Computed values

FeGa3 (001) surface in P4_2/mnm, top layer a half-occupied layer of Ga, then Ga and, on the other side, top layer a half-occupied layer of Ga, then FeGa / r2SCAN / average surface energy 1.65 J/m² / tensile surface stress averaged over both faces and all in-plane directions 1.7 N/m
MgHgZn2S4 (110) surface in I-42m, top layer MgHgS2, then Zn2S2 and, on the other side, top layer Zn2S2, then MgHgS2 / r2SCAN / average surface energy 0.49 J/m² / ESS − EV (filled surface states) 0.15 eV / tensile surface stress averaged over both faces and all in-plane directions 0.2 N/m
Ti2In2N in R-3m, (10-11) surface, ending in In over In and, on the other side, ending in Ti over N / r2SCAN / average surface energy 1.44 J/m² / tensile surface stress averaged over both faces and all in-plane directions 1.2 N/m
W2SeS3 in P-6m2, (0001) surface, ending in Se over W and, on the other side, ending in S over W, S, S, W, S and S / r2SCAN+rVV10 / average surface energy 0.20 J/m² / energy per unit area to cleave the crystal 25.2 meV Å⁻² / tensile surface stress averaged over both faces and all in-plane directions 0.0 N/m